Crystal & Case & Functional & Remark & Result \\
\hline
an isolated pair of neutral Ni and Lu atoms & lowest electronic state found, classical scattering by the repulsive part of the potential, Ni striking Lu at rest, by laboratory energy & scalar-relativistic r²SCAN & not checked against measurements & nuclear stopping power per unit atomic number density at 134 eV 196 eV Å²; nuclear stopping power per unit atomic number density at 401 eV 389 eV Å²; nuclear stopping power per unit atomic number density at 1335 eV 768 eV Å²; nuclear stopping power per unit atomic number density at 4006 eV 1290 eV Å² \\
neutral Li atom interacting with a neutral Tl atom in vacuum & lab energies for Li on stationary Tl, classical scattering off the repulsive wall of the lowest electronic state found & scalar-relativistic r²SCAN & not checked against measurements & nuclear stopping power per unit atomic number density at 103 eV 15.8 eV Å²; nuclear stopping power per unit atomic number density at 310 eV 25.1 eV Å²; nuclear stopping power per unit atomic number density at 1034 eV 37.0 eV Å²; nuclear stopping power per unit atomic number density at 3102 eV 46.7 eV Å² \\
an isolated pair of neutral Ne and Ru atoms & lowest electronic state found, classical scattering by the repulsive part of the potential, Ne striking Ru at rest, by laboratory energy & scalar-relativistic r²SCAN & not checked against measurements & nuclear stopping power per unit atomic number density at 120 eV 104 eV Å²; nuclear stopping power per unit atomic number density at 360 eV 180 eV Å²; nuclear stopping power per unit atomic number density at 1200 eV 305 eV Å²; nuclear stopping power per unit atomic number density at 3599 eV 429 eV Å² \\
neutral Tc atom interacting with a neutral Pd atom in vacuum & lab energies for Tc on stationary Pd, classical scattering off the repulsive wall of the lowest electronic state found & scalar-relativistic r²SCAN & not checked against measurements & nuclear stopping power per unit atomic number density at 192 eV 440 eV Å²; nuclear stopping power per unit atomic number density at 576 eV 877 eV Å²; nuclear stopping power per unit atomic number density at 1920 eV 1720 eV Å²; nuclear stopping power per unit atomic number density at 5760 eV 2820 eV Å² \\
neutral Rb atom interacting with a neutral Y atom in vacuum & lab energies for Rb on stationary Y, classical scattering off the repulsive wall of the lowest electronic state found & scalar-relativistic r²SCAN & not checked against measurements & nuclear stopping power per unit atomic number density at 196 eV 511 eV Å²; nuclear stopping power per unit atomic number density at 588 eV 915 eV Å²; nuclear stopping power per unit atomic number density at 1961 eV 1560 eV Å²; nuclear stopping power per unit atomic number density at 5884 eV 2440 eV Å² \\
an isolated pair of neutral P and Cd atoms & lowest electronic state found, classical scattering by the repulsive part of the potential, Cd striking P at rest, by laboratory energy & scalar-relativistic r²SCAN & not checked against measurements & nuclear stopping power per unit atomic number density at 463 eV 598 eV Å²; nuclear stopping power per unit atomic number density at 1389 eV 1110 eV Å²; nuclear stopping power per unit atomic number density at 4629 eV 1930 eV Å²; nuclear stopping power per unit atomic number density at 13888 eV 2780 eV Å² \\
an isolated pair of neutral Mn and Sb atoms & lowest electronic state found, classical scattering by the repulsive part of the potential, Mn striking Sb at rest, by laboratory energy & scalar-relativistic r²SCAN & not checked against measurements & nuclear stopping power per unit atomic number density at 145 eV 283 eV Å²; nuclear stopping power per unit atomic number density at 435 eV 524 eV Å²; nuclear stopping power per unit atomic number density at 1451 eV 914 eV Å²; nuclear stopping power per unit atomic number density at 4354 eV 1450 eV Å² \\
neutral Lu atom interacting with a neutral Au atom in vacuum & lab energies for Lu on stationary Au, classical scattering off the repulsive wall of the lowest electronic state found & scalar-relativistic r²SCAN & not checked against measurements & nuclear stopping power per unit atomic number density at 189 eV 502 eV Å²; nuclear stopping power per unit atomic number density at 566 eV 1010 eV Å²; nuclear stopping power per unit atomic number density at 1888 eV 2030 eV Å²; nuclear stopping power per unit atomic number density at 5665 eV 3620 eV Å² \\
an isolated pair of neutral Br and Pt atoms & lowest electronic state found, classical scattering by the repulsive part of the potential, Pt striking Br at rest, by laboratory energy & scalar-relativistic r²SCAN & not checked against measurements & nuclear stopping power per unit atomic number density at 344 eV 686 eV Å²; nuclear stopping power per unit atomic number density at 1032 eV 1370 eV Å²; nuclear stopping power per unit atomic number density at 3441 eV 2620 eV Å²; nuclear stopping power per unit atomic number density at 10324 eV 4330 eV Å² \\
neutral Ge atom interacting with a neutral In atom in vacuum & lab energies for Ge on stationary In, classical scattering off the repulsive wall of the lowest electronic state found & scalar-relativistic r²SCAN & not checked against measurements & nuclear stopping power per unit atomic number density at 163 eV 348 eV Å²; nuclear stopping power per unit atomic number density at 490 eV 677 eV Å²; nuclear stopping power per unit atomic number density at 1633 eV 1250 eV Å² \\
neutral N atom interacting with a neutral Cs atom in vacuum & lab energies for Cs on stationary N, classical scattering off the repulsive wall of the lowest electronic state found & scalar-relativistic r²SCAN & not checked against measurements & nuclear stopping power per unit atomic number density at 1049 eV 566 eV Å²; nuclear stopping power per unit atomic number density at 3147 eV 1000 eV Å²; nuclear stopping power per unit atomic number density at 10489 eV 1580 eV Å²; nuclear stopping power per unit atomic number density at 31466 eV 2120 eV Å² \\
neutral Li atom interacting with a neutral Pt atom in vacuum & lab energies for Pt on stationary Li, classical scattering off the repulsive wall of the lowest electronic state found & scalar-relativistic r²SCAN & not checked against measurements & nuclear stopping power per unit atomic number density at 2911 eV 402 eV Å²; nuclear stopping power per unit atomic number density at 8733 eV 670 eV Å²; nuclear stopping power per unit atomic number density at 29110 eV 1030 eV Å²; nuclear stopping power per unit atomic number density at 87330 eV 1310 eV Å² \\